compound	symmetry	case	theory	remark	result	experiment
tetragonal ordered Ga0.2Al0.8Sb	I-4m2, tetragonal	-	HSE06 hybrid DFT	-	calculated band gap 1.49 eV	Ga0.2Al0.8Sb (alloy, F-43m): band gap 1.49 eV (300 K, cast ingot, p-type 8.6e17 to 2.8e18 cm-3, optical)
tetragonal BaPt2Au4	I4/mmm, tetragonal	-	mBEEF	-	calculated band gap 0.00 eV	-
cubic Ti3As4	I-43d, cubic	-	PET-OMat-S (machine-learned potential)	-	volume per atom 17.2 Å3/atom	-
tetragonal Ti2Au3	P4/nmm, tetragonal	-	r2SCAN meta-GGA	-	total magnetic moment per atom 0.11 Bohr magnetons per atom	-
orthorhombic Sc3VO4Br4	Fmm2, orthorhombic	P = 6 GPa	vdW-DF	-	total magnetic moment per atom 0.17 Bohr magnetons per atom	-
Sc2SrSnO6	R3	-	rigid-ion Morse (force field)	-	frequency of the lowest Γ-point optical mode (negative values denote imaginary frequencies) 128.0 1/cm	-
Ni3In	Pm-3m	+1.2% uniaxial strain along [001]	AM05	-	total magnetic moment per atom 0.18 Bohr magnetons per atom	-
Pr2Co3CuB4	C222	-	DFT (PBEsol)	-	average DOS within approximately ±0.2 eV of the Fermi level 1.597 states/eV per atom; DOS spin polarization near E_F 75.64 %; maximum local spin moment 1.859 μB	-
La6As2Se3S	C2	-	HSE06 hybrid DFT	-	calculated band gap 0.00 eV	-
Hf3ZrC2N2	Cmmm	-	r2SCAN meta-GGA	-	average DOS within approximately ±0.2 eV of the Fermi level 0.221 states/eV per atom	-
tetragonal Pt2Ag2Zn	I4/mmm, tetragonal	-	r2SCAN meta-GGA	-	volume per atom 15.5 Å3/atom	-
t-elemental selenium	-	biaxially strained by -2.25% in the (10-10) plane	PET-OMat-S+D3(BJ) (machine-learned potential)	without LO-TO splitting	highest-frequency Γ mode without LO–TO splitting 212 1/cm	unstrained Se (trigonal, P3121): highest zone-centre phonon 237 cm⁻¹ (A1 mode, Raman scattering)
monoclinic Ca2FeN2	C2/m, monoclinic	-	AM05	not the ground state	total magnetic moment per atom 0.39 Bohr magnetons per atom	-
rhombohedral CoPt	R-3m, rhombohedral	-	DFT (PBEsol)	without LO-TO splitting	highest-frequency Γ mode without LO–TO splitting 295 1/cm	-
triclinic HgTlAlSeTe3	P1, triclinic	-	DFT (PBEsol)	-	G_H 15.04 GPa; Hill Young's modulus E_H 38.36 GPa; VRH Poisson's ratio 0.275; polycrystalline longitudinal sound velocity 2.688 km s⁻¹; isotropic aggregate V_S 1.497 km s⁻¹	-
rhombohedral NiVF6	R-3, rhombohedral	-	r2SCAN meta-GGA	not the ground state; doubtful: the run may have ended in a false, metastable or unconverged electronic or spin state	formation energy -2.79 eV atom⁻¹	-
Ta8Al	I4/mmm	+0.5% biaxial strain in the (001) plane	DFT (PBEsol)	-	calculated band gap 0.00 eV	-
tetragonal ZnAt2	P4_2/nmc, tetragonal	-	r2SCAN+D3(BJ)	without LO-TO splitting	highest-frequency Γ mode without LO–TO splitting 197 1/cm	-
monoclinic Ca2HfZrAs4	P2/m, monoclinic	constrained to the Ca2HfZrP4 lattice	r2SCAN meta-GGA	-	frequency of the lowest Γ-point optical mode (negative values denote imaginary frequencies) 92.43 1/cm	-
SrBr2	Pnma	-	TM	-	formation energy -2.38 eV atom⁻¹	SrBr2 (P4/n): formation enthalpy -717.6 kJ/mol (298 K)
tetragonal Ca3AlN3	P4/mmm, tetragonal	uniaxial strain ε = +1% along [001]	PET-OMAD-S (machine-learned potential)	-	frequency of the lowest Γ-point optical mode (negative values denote imaginary frequencies) 157.7 1/cm	-
HfSi	P63/mmc	-	HSE06 hybrid DFT	doubtful: it includes the strain energy of another functional's geometry	ΔE (vs. Pnma phase) 707.0 meV atom⁻¹	-
rhombohedral Re4S4TeSe3	R3m, rhombohedral	-	DFT (PBEsol)	-	average DOS within approximately ±0.4 eV of the Fermi level 0.149 states/eV per atom; G_H 51.93 GPa; Hill Young's modulus E_H 131.1 GPa; Γ-point frequency of the computational cell's topmost phonon branch 460.1 1/cm; excess enthalpy over a mechanical mixture of F-43m ReSTe and F-43m ReSSe 7.987 meV atom⁻¹; VRH Poisson's ratio 0.262	-
tetragonal Bi2VSbO8	I-4, tetragonal	P = 20 GPa	DFT (PBEsol)	-	volume per atom 11.6 Å3/atom	-